Within r2SCAN+U, Fe21O23 (P1, No. 1) is found to have a bulk/shear modulus ratio of 2.47, a longitudinal acoustic velocity of 6.68 km/s, a transverse acoustic velocity of 3.42 km/s, a Debye-averaged speed of sound of 3.84 km/s, a θD of 522 K and a glass limit of κ_lat of 1.6 W m-1 K-1.
C6H16CoN10O8 (P-1, No. 2) was studied in r2SCAN+rVV10, where its bulk/shear modulus ratio equals 1.89, its longitudinal acoustic velocity equals 4.81 km/s, its transverse acoustic velocity equals 2.68 km/s, its Debye-averaged speed of sound equals 2.98 km/s, its θD equals 439 K and its glass limit of κ_lat equals 1.4 W m-1 K-1.
Pd2TeO6 (P42/mnm, No. 136) was studied in r2SCAN (remark: metallic, and in good metals electrons carry most of the heat), where its bulk/shear modulus ratio equals 2.98, its longitudinal acoustic velocity equals 6.45 km/s, its transverse acoustic velocity equals 3.10 km/s, its Debye-averaged speed of sound equals 3.49 km/s, its θD equals 460 K and its glass limit of κ_lat equals 1.4 W m-1 K-1.
Within r2SCAN, triclinic Ca5As3O12F apatite is found to have a bulk/shear modulus ratio of 2.14, a longitudinal acoustic velocity of 5.92 km/s, a transverse acoustic velocity of 3.17 km/s, a Debye-averaged speed of sound of 3.54 km/s, a θD of 445 K and a glass limit of κ_lat of 1.2 W m-1 K-1.